Calculated properties

amorphous hydrogenated silicon carbonitride (a-SiCN:H) containing 39 at.% hydrogen (Si36N22C28H54 model), reaction Si-CH3 + NH3 → Si-NH2 + CH4 of one molecule with one Si-CH3 bond, at one 1.87 Å bond picked as typical, with the attacked Si bonded to 1 N and 3 C, and the leaving C to 3 H and 1 Si at angles of 105°, 113° and 116° to the bond, in the product by r²SCAN+rVV10 (remark: the glass is a bond-switching model) => distance of the molecule's nitrogen atom from the attacked silicon atom 1.73 Å
cleavage of the SF3–F bond in gas-phase SF4 by r²SCAN-D4//ωB97X-D3(BJ) (remark: not checked against measurements) => bond strength (BDE, 0 K) 3.96 eV
reaction Ti(N(CH3)2)2Cl2(g) + 5/2 [AlI3]2(g) + 13/2 H2(g) → Al3Ti(s) + 2 AlCl(g) + 2 CH3NCH2(g) + 15 HI(g) by r²SCAN+rVV10//rev-vdW-DF2 (remark: this method missed its lab check, putting depositions too far uphill) => E_elec(products) − E_elec(reactants) 23.47 eV, Gibbs free energy change at 200 °C for gaseous reactants and products each at 1 bar 16.19 eV, Gibbs free energy change at 300 °C for gaseous reactants and products each at 1 bar 14.87 eV, Gibbs free energy change at 400 °C for gaseous reactants and products each at 1 bar 13.57 eV
(101) surface of α-cristobalite SiO2 with 4.9 Q³ silanols/nm², band of the symmetric Ru-C stretch of CH bonded to two C and Ru (one mode per cell) at the reacting site after the step O-H* + RuCp2 → O-Ru(C5H5)* + CpH, 1.6 nm² cell by rev-vdW-DF2 (remark: such values missed their lab check in r2SCAN+rVV10; the product may have lower forms; less sure, as it couples to atoms that were held) => wave number (harmonic) 421 cm⁻¹
In-Ga-Zn oxide (amorphous, 1:1:2 metal atomic ratio), Ga atom (bonded to 6 O; 3.61 Å from the defect) at an O vacancy (charge +2; the missing O was bonded to 1 In, 1 Ga and 2 Zn; nearest metals Zn at 2.4 Å, In at 2.4 Å, Zn at 2.6 Å, Ga at 2.8 Å and Ga at 3.6 Å) by r2SCAN (remark: such values missed their lab check; a learned potential made the glass; includes a lasting rearrangement of the glass) => ⁷¹Ga quadrupolar coupling constant C_Q 14.0 MHz, η (EFG) 0.88
Σ51 (551)[1-10] symmetric tilt grain boundary in fluorite CoSi2 by r²SCAN + Landauer transport (remark: this method missed its lab check on pure metals' clean boundaries; may include another fault beside the boundary; a lower structure may exist; may depend on the cell's size) => RA 2.12 fΩ m², R̄ 63.0 %, area-normalised Landauer conductance, G/A 0.2971 ×10¹⁵ S/m²
the reaction MoO2* → MoO* + O* on Mo(321) by r²SCAN+rVV10//rev-vdW-DF2 (remark: this method puts whole depositions too far uphill) => ΔE of reaction with adsorbates at infinite separation 0.07 eV
gas-phase dissociative electron attachment e⁻ + Si(CH2SiMe3)(OMe)3 → Si(CH2SiMe3)(OMe)2⁻ + OCH3 by ωB97M-V//ωB97X-D3(BJ) (remark: not checked against measurements) => thermochemical threshold Eth(0 K) 3.87 eV
the gas-phase dissociative electron attachment e⁻ + LuOF → LuO⁻ + F by PBE0-D3(BJ)//ωB97X-D3(BJ) (remark: not checked against measurements) => thermochemical threshold Eth(0 K) 4.05 eV
N adatom on Ru(0001) precovered with 9.8 CH per nm², 1.02 nm² cell by rev-vdW-DF2 => net charge of the adsorbed species by Bader analysis -0.82 e, change in surface work function after adsorption 0.07 eV, highest harmonic vibrational frequency of the adsorbate 575 cm⁻¹
H adatom overlayer on Rh(111), 1.01 nm² cell by rev-vdW-DF2 => adsorbate formation energy averaged over the layer, 13.9 nm⁻², with the chemical potential set by H2(g) -0.50 eV, adsorbate formation energy averaged over the layer, 15.9 nm⁻², with the chemical potential set by H2(g) -0.49 eV, adsorbate formation energy averaged over the layer, 19.9 nm⁻², with the chemical potential set by H2(g) -0.35 eV, adsorbate formation energy averaged over the layer, 23.8 nm⁻², with the chemical potential set by H2(g) -0.27 eV
zinc-blende gallium monoarsenide (F-43m), N_{As}–Va_{As} center, in its lowest form at each charge by HSE06 => minimum eigenvalue of the elastic dipole tensor P(q = +1), electron chemical potential at the VBM (positive for a defect that expands the host) -24.6 eV, middle eigenvalue of the elastic dipole tensor, charge state +1, EF at the valence band maximum (positive for lattice expansion) -14.7 eV, largest eigenvalue of the defect force-dipole tensor at charge +1, with the Fermi level at the valence band edge (positive when the defect expands the lattice) -9.5 eV
OH-terminated amorphous Al2O3 (7.2 OH nm⁻²), Cl atom (bonded to Hf; accepting 3 H bonds from O) of intact adsorbed HfCp2Cl2, coverage 0.90 per nm² by r²SCAN ΔSCF on r²SCAN+rVV10 geometries (remark: its lab check passed, but had no case like this; one small patch, and a learned potential made the glass; the surface is metastable, as it has a lower form) => chlorine 2p3/2 ionisation energy referred to the adsorbate-free surface's vacuum level after calibration against a single measured line 203.42 eV
disordered RuO2 layer on Ru(0001), with 3.8 OH per nm² (a model of ruthenium's native oxide) versus amorphous SiO2 with 4.1 OH per nm², initial uptake of tricarbonyl(trimethylenemethane)ruthenium after the inhibitor butanethiol (100 Pa; a layer with a one-molecule gap in each cell wherever it stays), precursor at 10 Pa by transition-state theory on r²SCAN+rVV10 (no better than guessing on published processes) (remark: this method missed its lab check on sticking probabilities; first steps on ideal surfaces, not a film's selectivity; one patch of a glass that a learned potential made; the limits are for a further step that takes 1 s or no time; the reference surface relaxed to a lower form; the slab has a lower form; this approach missed its lab check on selectivity; uptake on oxidised Ru is rough) => lower bound on log10 of the oxidized Ru:SiO2 uptake-rate ratio at 150 °C -15.4, lower bound on log10 of the oxidized Ru:SiO2 uptake-rate ratio at 250 °C -12.4, lower bound on log10 of the oxidized Ru:SiO2 uptake-rate ratio at 350 °C -10.3, upper bound of the log10 uptake-rate ratio of oxidised Ru to SiO2 at 150 °C -12.8, upper bound of the log10 uptake-rate ratio of oxidised Ru to SiO2 at 250 °C -8.7, upper bound of the log10 uptake-rate ratio of oxidised Ru to SiO2 at 350 °C -5.2
B4C (Cm), interstitial N by r²SCAN with HSE06 band edges (remark: a lower state may be missing) => most positive stable charge state 0.00 e, q_min (lowest stable charge state) -1 e
isolated neutral Na–Se atom pair, lowest electronic state found, relative to the separate atoms by scalar-relativistic PBE0 (remark: not checked against measurements) => interaction potential at an internuclear distance of 1.8 Å 1.513 eV, interaction potential at an internuclear distance of 2 Å -0.503 eV, interaction potential at an internuclear distance of 2.2 Å -1.725 eV
amorphous indium-zinc oxide (5:1 In:Zn), In atom (bonded to 6 O at 2.09 to 2.41 Å), defect-free, quenched sample 1 by r²SCAN with semicore states (remark: such values missed their lab check, which had only other elements; a learned potential made the glass; the sign means little, as η is near 1) => ¹¹⁵In NQCC (C_Q) -208 MHz
gas-phase reaction Ni(CH2CHCH2)2 → Ni + CH2CHCH2CH2CHCH2 by ωB97M-V//PBE0-D3(BJ) (remark: not checked against measurements; unsure, as CCSD(T) disagrees; a ground state's spin is unsure) => ΔrH(298 K) 249.1 kJ mol⁻¹
individual Rh atom on a free-standing 1H-MoSe2 monolayer in which O occupies one Se site of the upper Se plane by r²SCAN+rVV10 (remark: this method missed its lab check) => binding energy at the most stable site, relative to the free atom (positive = bound) 2.73 eV, transition-state energy for penetration relative to the free atom -0.86 eV, adsorption energy at the most stable site relative to bulk Rh, negative if more stable than the bulk 3.05 eV, energy of the penetration transition state referenced to bulk Rh 4.93 eV, ΔE at the most stable site, relative to an adatom on the defect-free sheet -0.04 eV, energy at the top of the pass-through path measured from the adatom state on the pristine monolayer 1.84 eV
gas-phase dissociation AlCl2(dmae)⁺ → AlCl(dmae) + Cl⁺, dmae: 2-dimethylaminoethoxo by ωB97M-V//ωB97X-D3(BJ) (remark: not checked against measurements) => fragmentation energy at 0 K 9.21 eV
3C-SiC (F-43m), Be on Si's site, charge -1, 1 unpaired electron, no free-carrier scattering by HSE06 (partly with r²SCAN force constants) + T-matrix and Boltzmann transport (remark: the same calculation in r2SCAN missed its lab check on dopants that give free carriers; the defect's scattering is probably a little low; leaves out scattering by the defect's spin or reorientation; may not be converged in the phonon mesh; from a small supercell, whose images affect the defect strongly) => concentration of defects at which the phonon thermal conductivity at 300 K falls by 10% 9.4e+18 cm⁻³, concentration of defects at which the phonon thermal conductivity at 300 K falls by 50% 1.4e+20 cm⁻³
rock salt AlN with Ca on 4.17% of the cation sites and Ta on 2.08% of the cation sites, stress-free, one quasi-random Al45Ca2TaN48 cell by LDA (remark: not checked against measurements) => a lattice parameter 4.061 Å
amorphous InGaZnO4 with a low mass density of 5.24 g cm⁻³, O atom (of a hydroxyl; neighbours Zn at 2.20 Å (which has 4 O), In at 2.21 Å (5 O), In at 2.26 Å (5 O); H at 0.975 Å; 0.97 Å from the defect) at interstitial H (charge +1; as a hydroxyl; nearest metals Zn at 2.6 Å, In at 2.6 Å, In at 2.7 Å, Zn at 2.9 Å and Zn at 3.1 Å), 1 eV broadening, energy scale calibrated to ZnO's measured peak by r²SCAN with a full core hole (remark: such values missed their lab check; a learned potential made the glass) => X-ray absorption onset E_onset at the O K edge (0.25 Mb criterion) 533.56 eV, O K-edge XAS centroid (528–548 eV) 538.93 eV, O K-edge NEXAFS peak energy (sole peak) 535.5 eV
single Sb adatom on a free-standing pristine hexagonal SiO2 bilayer by HSE06+rVV10 on r²SCAN+rVV10 geometries (remark: the same calculation in r2SCAN+rVV10 missed its lab check; the top is a crossing of two electronic states) => transition-state energy for penetration relative to the free atom 2.45 eV